Simulation summary

We ran GGA-PBE on CaAl2 in I4/mmm and found that its density of states within about 0.2 eV of the Fermi level is 0.438 states/eV per atom. We ran GFN1-xTB (tight binding) on a sheet of WS$_2$ (-0.5% biaxial strain in its plane) and found that its mean electron mass is 0.40 m_e.